Calculated properties

With HSE06-D3(BJ)//r2SCAN+rVV10, we obtain for the etch step (*Si)2(*SiCl)Si• + CF4(g) → (*Si)2(*SiCl)SiF + CF3(g) (the dangling bond taking F from CF4) on Cl-terminated Si(100)-(2×1) (one Cl per dimer atom) (1.18 nm² supercell) (remark: not checked against measurements) an adsorption energy before reaction (negative if bound) of -0.13 eV, a reaction energy (from the separated reactants to the separated products) of -0.08 eV, a reaction energy (from the separated reactants to the adsorbed products, before desorption) of -0.21 eV and a desorption energy of the gaseous product of 0.13 eV.
With RPBE//r2SCAN+rVV10, we obtain for the reaction O-Si(OEt)3* + H → O-Si(OEt)2(OCHMe)* + H2 (hydrogen abstraction by a radical; following O-H* + Si(OEt)4 → O-Si(OEt)3* + EtOH; the grafted Si is bonded to one O of the surface) on (101) surface of α-cristobalite SiO2 with 4.9 Q³ silanols per nm² (1.63 nm² surface cell) (remark: not checked against measurements; no other adsorption site was searched) an adsorption energy before reaction (negative if bound) of 0.06 eV.